A (11-20) slab of ordered Ga$_{0.4}$Al$_{0.6}$As$_{0.2}$Sb$_{0.8}$ in R3m, no. 160 (4.3 Å film) was studied in DFT-PBEsol, where its mean distance to the nearest neighbour equals 2.555 Å, its distance between the film's outermost nuclei equals 2.854 Å and its shortest distance between two atoms equals 2.410 Å.
A (110) slab of niobium phosphide in I4$_1$md, no. 109 (10.6 Å film) was studied in DFT-PBEsol, where its mean distance to the nearest neighbour equals 2.467 Å, its distance between the film's outermost nuclei equals 9.465 Å and its shortest distance between two atoms equals 2.373 Å.
Within MS2, the (110) surface of zinc-blende AlAs in F-43m (10.0 Å film) is found to have an electron affinity of 4.59 eV. Measurements on AlAs (F-43m) find an electron affinity of 3.5 eV (approximate value).
ordered Li$_2$Ga$_2$AlSn$_{0.5}$Ge$_{0.5}$ in Cm, no. 8 was studied in r2SCAN+rVV10 (remark: doubtful: it includes the strain energy of another functional's geometry), where its formation energy equals -0.22 eV/atom.
Within DFT-r2SCAN, a (001) slab of rutile chromium dioxide in P4$_2$/mnm, no. 136 (5.8 Å film) is found to have an ionization energy of 6.74 eV.
Within PBE+D3(BJ), the P(S) defect (next to 2 Mo and 1 Ti) in TiMo2ReS8 in Pmm2, orthorhombic (1/16 substitution) is found to have a lattice constant a of 3.174 Å, a lattice constant b of 11.64 Å, a lattice constant c of 5.521 Å, a mean distance from the doped site to its 3 nearest neighbours of 2.435 Å and a change in volume per atom of -0.597 %.
A 2D form of ordered AlTe$_{0.5}$Se$_{0.5}$ was studied in DFT-PBEsol (remark: doubtful), where its ionization energy equals 5.22 eV.
Within HSE06@PBE, a 2D form of ordered GaSe$_{0.5}$S$_{0.5}$ in R3m, no. 160 (2 layers) is found to have a theoretical smallest direct gap of 2.495 eV.
The neutral point defect V$_{Te}$ in ordered CdSe$_{0.5}$Te$_{0.5}$ in P-4m2, no. 115 (under +2% of biaxial strain in the (001) plane, 32-atom cell) was studied in DFT-HSE06, where its theoretical widest gap near the Fermi level equals 1.818 eV and its theoretical gap between filled and empty levels equals 1.818 eV.
MgCd$_3$Zn$_2$O$_6$ (magnesium cadmium zinc oxide) in P3m1, no. 156 was studied in DFT-PBEsol (remark: doubtful: the cell and its end members may not have kept one structure), where its energy of mixing from Mg2ZnO3 and Cd2ZnO3 in the P-3m1 structure equals 15.64 meV/atom.
A (11-20) slab of HfNbCN in P-6m2, no. 187 (7.4 Å film) was studied in DFT-PBE, where its work function equals 3.08 eV.
Within DFT-PBEsol, a (110) slab of body-centered tetragonal indium (13.5 Å film) is found to have a work function of 3.96 eV. Measurements on In (I4/mmm) find a work function of 4.09 eV (polycrystal, photoelectric effect).
Within DFT-PBEsol, a 2D form of aluminum nitride is found to have an ionization energy of 5.42 eV.
Within DFT-r2SCAN, V$_2$ON in P4/mmm, no. 123 is found to have a theoretical band gap of 0.00 eV.
The neutral point defect V$_{O}$ (next to 3 Al and 1 Mg) in ordered Mg$_{0.5}$Cd$_{0.5}$Al$_2$O$_4$ in F-43m, no. 216 (28-atom cell) was studied in DFT-PBE, where its mean outward shift of the defect site's first shell of neighbours equals -0.014 Å and its largest shift of a host atom equals 0.124 Å.
A (100) slab of Li$_2$AuNiO$_4$ (lithium gold nickel oxide) in I-4m2, no. 119 (6.5 Å film) was studied in PW91, where its density of states within about 0.2 eV of the Fermi level equals 0.353 states/eV per atom.